At the hybrid DFT (HSE06) level, monoclinic Ac₄AsPH₄Br₂ in C2/m shows a calculated band gap of 2.22 eV.

According to DFT (LDA), rhombohedral ordered In₀.₅Ga₀.₅P₀.₅Sb₀.₅ in R3m (same cell size and shape as InGaAsSb) has a calculated band gap of 0.00 eV.